Computed values

crystal & symmetry & system & method & result \\
\hline
SnGe13C2 & Cm & Al substituting for Ge (site 1 of 13), 1 in 39 & DFT (LDA) & mean density of states in a window of roughly ±0.4 eV centred on EF 0.104 states/eV per atom \\
B2 RuSi & - & - & BEEF-vdW & mean density of states in a window of roughly ±0.4 eV centred on EF 0.154 states/eV per atom \\
NbZn2Ga & P4/mmm & Al substitutional on Ga, sublattice concentration 1/8 & MS0 & mean density of states in a window of roughly ±0.4 eV centred on EF 0.218 states/eV per atom \\
Mn3Fe3Ge2 & P-6m2 & In substitutional on Ge (site 1 of 2), sublattice concentration 1/6 & r2SCAN+rVV10 & mean density of states in a window of roughly ±0.4 eV centred on EF 0.677 states/eV per atom; spin polarization near EF -36.58 %; total spin magnetic moment of the cell 54.79 μB; max. atomic spin moment ms 3.536 μB \\
Sn2Si5C & Pm & - & MVS & mean density of states in a window of roughly ±0.4 eV centred on EF 0.176 states/eV per atom \\
LaPdMnGe2 & I-4m2 & - & DFT-PBEsol & mean density of states in a window of roughly ±0.4 eV centred on EF 0.582 states/eV per atom; spin polarization near EF -3.35 %; max. atomic spin moment ms 3.357 μB \\
SrCa2Zn2 & C2/m & La substitutional on Sr, sublattice concentration 1/5 & DFT-PBEsol & mean density of states in a window of roughly ±0.4 eV centred on EF 0.891 states/eV per atom \\
La2WMoC3 & Cm & - & DFT-HSE06 & mean density of states in a window of roughly ±0.4 eV centred on EF 0.328 states/eV per atom \\
ordered Hf2In0.25Ga0.25Al0.5N & Imm2 & - & GAM & mean density of states in a window of roughly ±0.4 eV centred on EF 0.333 states/eV per atom \\
MoAlN2 & P3m1 & - & MS-B86bl & mean density of states in a window of roughly ±0.4 eV centred on EF 0.622 states/eV per atom \\
Ti4SnBiN2 & P-6m2 & neutral Bi vacancy, 32-atom host supercell & DFT-PBEsol & mean density of states in a window of roughly ±0.4 eV centred on EF 0.628 states/eV per atom \\
TiMnRh2 & P4/mmm & Cu substitutional on Mn, sublattice concentration 1/8 & DFT-r2SCAN & mean density of states in a window of roughly ±0.4 eV centred on EF 0.302 states/eV per atom; spin polarization near EF 16.45 %; total spin magnetic moment of the cell 35.25 μB; max. atomic spin moment ms 4.139 μB \\